Simulation summary

| Compound | Space group | Method | Mixing enthalpy with respect to I4/mcm AgIn$_2$ and I4/mcm AuIn$_2$ [meV/atom] |
|---|---|---|---|
| AgAuIn$_4$ | I422, no. 97 | SG4 | -6.119 |
| Ag3AuIn8 | P422 | HSE03 | -3.868 |